## bare Ru(0001), (benzene)(1,3-cyclohexadiene)ruthenium adsorbed on a full inhibitor layer of butanethiol (bound by BuSH → C4H9S* + ½ H2; 5.7 per nm²), 1.57 nm² cell
transition-state theory on optB88-vdW//r²SCAN+rVV10 results
remark: not checked against measurements; with estimated vibrations
decadic logarithm of the molecular desorption rate constant in s⁻¹ at 150 °C: 11.0
decadic logarithm of the molecular desorption rate constant in s⁻¹ at 250 °C: 12.4

## the reaction AlCl* → Al* + Cl* on Rh(211)
RPBE//rev-vdW-DF2 results
intrinsic activation energy of the surface step, from the adsorbed reactant: 0.61 eV
Ea,app (from the gas-phase reactant): -2.89 eV

## RhSi (P2_13), free-standing [111] NW (diameter 0.75 nm), 28 atoms per repeat, as Rh14Si14
r2SCAN results
fraction of bulk bonds broken in the ideal cut (bond cutoff 2.98 Å): 36 %
undercoordinated atom fraction (as cut, before relaxation): 93 %

## one Ti adatom on free-standing monolayer 1H-MoS2 with two S vacancies, one per face at the closest possible separation, under 6% biaxial tensile strain
RPBE on r²SCAN+rVV10 geometries results
remark: not checked against measurements; the saddle is unconfirmed; assumes that the spin changes freely; leaving the opening costs more
Eb for penetration through the sheet, from the landing site: 1.20 eV

## surface reaction SiH3F_ads → SiH3_ads + F_ads on single-crystal Mo(111)
optB88-vdW//rev-vdW-DF2 results
remark: not checked against measurements
reaction energy relative to isolated adsorbed species, without coadsorbate interactions: -1.38 eV

## amorphous SiO2 with 4.1×10¹⁴ OH/cm², reaction C2F3O2* + H* → CF3COOH at a full inhibitor layer of CF3COOH (bound by CF3COOH + OH* → C2O2F3* + H2O; 3.4 per nm²), 1.45 nm² cell
transition-state theory on rev-vdW-DF2//r²SCAN+rVV10 results
remark: r2SCAN+rVV10 missed its lab check on layers' densities and losses; a lower path may exist; one patch of a glass that a learned potential made; the products lie above the transition state; the slab has a lower form
kB T² d ln k_fwd/dT at 250 °C: 0.41 eV
log10 k_fwd (k_fwd in s⁻¹) at 250 °C: 8.3

## diamond cubic Si (Fd-3m), substitutional Zn, charge -2, no free-carrier scattering, 1e20 defects/cm³
PBEsol (partly with r²SCAN force constants) + T-matrix and Boltzmann transport results
remark: the same calculation in r2SCAN missed its lab check on dopants that give free carriers
κL (300 K, defect mass perturbation only): 93.2 W m⁻¹ K⁻¹
lattice thermal conductivity at 300 K with defect scattering from force-constant changes only: 96.2 W m⁻¹ K⁻¹

## B2 AuZn (Pm-3m), averaged over orientations, single crystal with fully diffuse surfaces
r²SCAN + a Boltzmann size-effect model results
remark: not checked against measurements; its bulk resistivity comes from a calculation that missed its lab check; the phonons aren't converged; the lattice has imaginary phonons at 295 K in one or more functionals
electrical resistivity at T = 295 K for a square cross-section interconnect line with 5 nm width: 27.0 micro-ohm cm
electrical resistivity at T = 295 K for a square cross-section interconnect line with 10 nm width: 18.7 micro-ohm cm
electrical resistivity at T = 295 K for a square cross-section interconnect line with 20 nm width: 14.5 micro-ohm cm
electrical resistivity at T = 295 K for a square cross-section interconnect line with 50 nm width: 12.0 micro-ohm cm

## GaEt3 adsorbed on bare TiN(100), coverage 0.86 per nm², intact
rev-vdW-DF2 results
remark: the same calculation in r2SCAN+rVV10 missed its lab check
E_ads (negative for stable adsorption): -1.38 eV

## C (Fd-3m), substitutional O, in its lowest form at each charge
r2SCAN results
remark: the spin is unsure
relaxation volume of the defect with charge 0: 4.3 Å³
minimum dE_f/dε over defect orientations for biaxial tensile strain in the (001) plane, charge state 0: -271 meV/%
largest (most positive or least negative) strain derivative of the formation energy among defect orientations, (001) biaxial tension, q = 0: -102 meV/%
rate of change of the formation energy with uniaxial-stress tensile strain along [110], q = 0, lowest value over orientations: -155 meV/%
dE_f/dε for uniaxial stress ∥ [110] (ε > 0 in tension, q = 0, max. over orientations): 54 meV/%

## amorphous In-Ga-Zn oxide (In:Ga:Zn = 1:4:1), O atom (bonded to 3 Ga; to 1 In and 3 Ga without the defect; 3.28 Å from the defect) at an O vacancy (charge +2; the missing O was bonded to 1 In and 2 Ga; nearest metals Ga at 2.4 Å, In at 2.5 Å, Ga at 2.9 Å, Ga at 2.9 Å and Ga at 3.3 Å)
HSE06 on r²SCAN geometries results
remark: such values missed their lab check; a learned potential made the glass
¹⁷O quadrupolar coupling constant C_Q: -3.33 MHz

## the gas-phase dissociative electron attachment e⁻ + RuFCl2 → RuCl2⁻ + F
ωB97M-V//ωB97X-D3(BJ) results
remark: not checked against measurements
thermodynamic threshold (T = 0 K): 0.51 eV